Simulation summary

formula, space group, case, method, remark, result
Mg4CdCuO6, P2/m, "neutral O vacancy (site 1 of 4), 24-atom cell", LDA, -, mean radial displacement of the defect's first coordination shell (positive outward) 0.025 Å; maximum host-atom displacement Δr_max 0.160 Å
ordered Ga0.6Al0.4P0.8As0.2, Imm2, "neutral Ga vacancy (next to 1 As and 3 P), 30-atom cell", PBE, -, mean radial displacement of the defect's first coordination shell (positive outward) -0.159 Å; maximum host-atom displacement Δr_max 0.371 Å
CsGaTe2, C2/c, "neutral Cs vacancy (10-fold site), 32-atom cell", PBEsol, -, mean radial displacement of the defect's first coordination shell (positive outward) -0.001 Å; maximum host-atom displacement Δr_max 0.084 Å
ordered Mg0.375Cd0.25Zn0.375Se, Cmm2, "neutral Mg vacancy (site 2 of 2), 32-atom cell", PBEsol, -, mean radial displacement of the defect's first coordination shell (positive outward) -0.152 Å; maximum host-atom displacement Δr_max 0.164 Å
LiNaAsPN4, I-4, "neutral P-on-Li antisite defect, 32-atom cell", PBEsol, -, mean radial displacement of the defect's first coordination shell (positive outward) 0.077 Å; maximum host-atom displacement Δr_max 0.369 Å
rutile VO2, -, "neutral O vacancy, 24-atom cell", LDA, -, mean radial displacement of the defect's first coordination shell (positive outward) 0.323 Å; maximum host-atom displacement Δr_max 0.368 Å
ordered Si0.5Ge0.375Sn0.125, R3m, "neutral Si-on-Ge antisite defect (site 2 of 3), 32-atom cell", PBE, -, mean radial displacement of the defect's first coordination shell (positive outward) -0.036 Å; maximum host-atom displacement Δr_max 0.046 Å
Al8Cu3Pt, C222, "neutral Cu vacancy (site 2 of 3), 36-atom cell", PBEsol, -, mean radial displacement of the defect's first coordination shell (positive outward) -0.048 Å; maximum host-atom displacement Δr_max 0.065 Å
LiH2N, C2, "neutral N vacancy, 32-atom cell", r²SCAN, doubtful: the result may have an error that comes from the set-up or the analysis, mean radial displacement of the defect's first coordination shell (positive outward) -0.469 Å
Ni3PtSi4, Amm2, "neutral Ni vacancy (11-fold site), 32-atom cell", PBEsol, -, mean radial displacement of the defect's first coordination shell (positive outward) -0.034 Å; maximum host-atom displacement Δr_max 0.099 Å
Mo3NbS5Se3, P3m1, "neutral Se-on-S antisite defect (site 3 of 5), 36-atom cell", PBE+D3(BJ), -, mean radial displacement of the defect's first coordination shell (positive outward) 0.043 Å; maximum host-atom displacement Δr_max 0.052 Å
ordered GaAs0.75P0.25, P-43m, "neutral P vacancy, 32-atom cell", PBE, -, mean radial displacement of the defect's first coordination shell (positive outward) -0.052 Å; maximum host-atom displacement Δr_max 0.459 Å
nickeline (NiAs), P6_3/mmc, "neutral Ni vacancy, 32-atom cell", r²SCAN, -, mean radial displacement of the defect's first coordination shell (positive outward) -0.037 Å; maximum host-atom displacement Δr_max 0.130 Å
W3Ge2Si4, Fmm2, "neutral Si vacancy (next to 4 Ge, 1 Si and 5 W), 27-atom cell", PBEsol, -, mean radial displacement of the defect's first coordination shell (positive outward) -0.018 Å; maximum host-atom displacement Δr_max 0.209 Å
PtSnSSe3, P3m1, "neutral Sn-on-S antisite defect, 24-atom cell", PBE+D3(BJ), -, mean radial displacement of the defect's first coordination shell (positive outward) 0.037 Å; maximum host-atom displacement Δr_max 0.101 Å
MoTaS2Se2, P3m1, "neutral Ta vacancy, 24-atom cell", PBE+D3(BJ), -, mean radial displacement of the defect's first coordination shell (positive outward) 0.028 Å; maximum host-atom displacement Δr_max 0.139 Å